Computed values

GdGaO3 (space group Pnma) by DFT-HSE06 → formation energy from the elements -2.8 eV atom⁻¹